Formula & System & Method & Remark & Result \\
\hline
H-terminated Si(001)-(2×1) under −1.5% in-plane strain & reaction H* + H* → H2(g) (recombinative desorption) at the two atoms of one dimer (Si-H and Si-H), surface cell area 2.29 nm² & transition-state theory on r2SCAN+rVV10 & this method missed its lab check on barriers & log10 of the rate constant of crossing the barrier in s⁻¹ (400 °C) -6.2; log10 of the rate constant of crossing the barrier in s⁻¹ (600 °C) -1.7; log10 of the rate constant of crossing the barrier in s⁻¹ (800 °C) 1.1; log10 of the rate constant of crossing the barrier in s⁻¹ (1000 °C) 3.1 \\
otherwise Cl-terminated Si(001)-(2×1) & reaction Cl* + H* → HCl(g) (recombinative desorption) at the two atoms of one dimer (Ge-Cl and Ge-H), surface cell area 2.36 nm² & transition-state theory on HSE06-D3(BJ)//r2SCAN+rVV10 & r2SCAN+rVV10 missed its lab check on barriers; the products lie above the transition state & log10 of the rate constant of crossing the barrier in s⁻¹ (400 °C) 0.6; log10 of the rate constant of crossing the barrier in s⁻¹ (600 °C) 3.5; log10 of the rate constant of crossing the barrier in s⁻¹ (800 °C) 5.3; log10 of the rate constant of crossing the barrier in s⁻¹ (1000 °C) 6.6 \\
SiO2(101) surface in the α-cristobalite phase with a silanol number of 4.9 OH/nm² (single silanols) & etch step (*O)3HfF + HF(g) → (*O)2HfF2···*OH (HF adding across the Hf-O back bond; Hf in place of the reacting Si atom), 1.63 nm² supercell & transition-state theory on r2SCAN+rVV10 & this method missed its lab check on barriers; a lower path may exist & log10 of the rate constant of crossing the barrier in s⁻¹ (from the adsorbed state, 25 °C) 6.3; log10 of the rate constant of crossing the barrier in s⁻¹ (from the adsorbed state, 250 °C) 9.2; log10 of the rate constant of crossing the barrier in s⁻¹ (from the adsorbed state, 600 °C) 10.8 \\